Calculated properties

crystal; symmetry; system; method; theoretical E_gap [eV]; experiment
Al3GaN3As(11-20) slab; No. 156; film thickness 8.2 Å; hybrid DFT (HSE06); 1.02; -
Zn4AuCa5(110) slab; No. 123; film thickness 5.1 Å; SG4; 0.00; -
InGaTe3; C2; (100) surface, 12.8 Å film; hybrid DFT (HSE06); 0.74; -
Ga2RhSc3(110) slab; No. 123; film thickness 4.6 Å; r2SCAN+D3(BJ)-ATM; 0.00; -
Ta2CN(110) slab; No. 36; film thickness 12.4 Å; hybrid DFT (HSE06); 0.00; -
Al2Tl2Li4Se3S5; No. 1; -; DFT (r2SCAN); 2.16; -
SnCu2Sr; No. 166; -; DFT (r2SCAN); 0.00; -
Al4CuNi(10-10) slab; No. 164; film thickness 9.8 Å; HSE03; 0.00; -
NbLaPO(100) slab; No. 129; film thickness 8.0 Å; HISS; 0.00; -
Sn2AgAu3(010) slab; No. 63; film thickness 7.6 Å; hybrid DFT (HSE06); 0.00; -
Ga2InPd8; No. 71; -; HSEsol; 0.00; -
SrB2C2(100) slab; No. 127; film thickness 8.1 Å; hybrid DFT (HSE06); 1.38; -
TiMoReS6; Cm; -; rVV10; 0.00; -
AlCuDy; No. 189; -; PBEsol+SOC; 0.00; -
CrMoW2N4(11-20) slab; No. 187; film thickness 4.2 Å; PBEsol+DMFT; 0.00; -
PdPtMg3(010) slab; No. 63; film thickness 15.9 Å; hybrid DFT (HSE06); 0.00; -
Y3AlSe2; Immm; -; hybrid DFT (HSE06); 0.00; -
Fe2Co; P-6m2; (11-20) surface, 3.6 Å film; PBEsol+DMFT; 0.00; -
Al2NiIr2Ru3(110) slab; No. 123; film thickness 9.6 Å; HISS; 0.00; -
NbZrCAs(11-20) slab; No. 164; film thickness 6.7 Å; DFT (PBEsol); 0.00; -
PbCs2F6; No. 164; -; hybrid DFT (HSE06); 5.95; -
WNbB(001) slab; No. 63; film thickness 4.7 Å; hybrid DFT (HSE06); 0.00; -
GaPdSc(001) slab; No. 62; film thickness 11.2 Å; DFT-LDA; 0.00; -
NiPd; -; (11-20)-cut slab, with a thickness of about 8 Å; HSE03; 0.00; -
SrHfO3; Cmcm; -; hybrid DFT (HSE06); 4.94; SrHfO3 (cubic perovskite, Pm-3m): band gap 6.1 eV
MoWS2Te2; No. 10; two-dimensional crystal, 3-layer; GW (G₀W₀@r2SCAN); 0.85; -
La4YGa5; P4/mmm; (101) surface, 14.4 Å film; HSE12s; 0.00; -
alpha-cristobalite silicon dioxide(101) slab; -; film thickness 8.2 Å; hybrid DFT (HSE06); 7.12; bulk SiO2 (α-quartz, P3121): band gap 8.9 eV
ordered In0.5Ga0.5P(11-20) slab; No. 156; film thickness 8.0 Å; rev-vdW-DF2; 1.63; bulk In0.5Ga0.5P (alloy, F-43m): band gap 1.9 eV (298 K, direct, random alloy (disordered Ga/In))
Ti6C3N2; No. 12; -; hybrid DFT (HSE06); 0.00; -
Sn8AgAu6(11-20) slab; No. 148; film thickness 8.1 Å; DFT (r2SCAN); 0.00; -
AlIrSc2; No. 123; -; BEEF-vdW; 0.00; -